First-principles data

When a neutral Ti-on-Hf antisite in HfTiN [Pmn21] (24-atom cell) is calculated with DFT (PBE), the density of states within about 0.4 eV of the Fermi energy is 0.513 states/eV per atom.
When Ti2NbVO8 [C222] is calculated with DFT (PBEsol), the density of states within about 0.4 eV of the Fermi energy is 0.389 states/eV per atom, the spin polarization near the Fermi level is 78.13 % and the largest on-site spin moment is 1.284 Bohr magnetons.
When Ge_Ga in LiPdGa2 intermetallic [Fm-3m] (1 out of 16) is calculated with AM05, the density of states within about 0.4 eV of the Fermi energy is 0.266 states/eV per atom.
We ran AM05 on cesium silver fluoride (CsAgF3) [I4/mcm] and found that its density of states within about 0.4 eV of the Fermi energy is 0.253 states/eV per atom.
When a neutral Se vacancy in Cd4Se3S [Pm-3m] (32-atom cell) is calculated with DFT (PBEsol) (remark: doubtful: the average over energy may be far from the value at the Fermi level itself, and can even change the other way), the density of states within about 0.4 eV of the Fermi energy is 0.117 states/eV per atom.
We ran DFT (PBEsol) on Pb_Al (next to 2 Al, 4 Cu and 4 Ru) in RuCuAl3 intermetallic [I4mm] (1 out of 15) (remark: doubtful) and found that its density of states within about 0.4 eV of the Fermi energy is 0.353 states/eV per atom.
We ran rVV10 on I_Te (site 2 of 3) in MoSTe3V [P3m1] (1 out of 12) and found that its density of states within about 0.4 eV of the Fermi energy is 0.365 states/eV per atom, its spin polarization near the Fermi level is -27.35 %, its net spin magnetization integrated over the cell is 2.922 Bohr magnetons and its largest on-site spin moment is 0.715 Bohr magnetons.
When Ag_Ge (site 1 of 2) in Ge [P6_3/mmc] (1 out of 36) is calculated with DFT (PBE), the density of states within about 0.4 eV of the Fermi energy is 0.459 states/eV per atom.
We ran DFT (PBE) on silver indium sulfide (AgInS2) [P3m1] and found that its density of states within about 0.4 eV of the Fermi energy is 0.164 states/eV per atom.
When neutral V_Ir in fcc Ir [Fm-3m] (27-site supercell) is calculated with TPSS, the density of states within about 0.4 eV of the Fermi energy is 1.019 states/eV per atom.
We ran DFT (PBE) on Fe_Ru in MoRu intermetallic [P-6m2] (1 out of 18) and found that its density of states within about 0.4 eV of the Fermi energy is 0.961 states/eV per atom, its spin polarization near the Fermi level is -3.72 %, its net spin magnetization integrated over the cell is 1.017 Bohr magnetons and its largest on-site spin moment is 1.622 Bohr magnetons.
When As_Pb in silver lead oxide (Ag5Pb2O6) [P-31m] (16.7% As substitution) is calculated with PBE+D3(BJ), the density of states within about 0.4 eV of the Fermi energy is 0.142 states/eV per atom.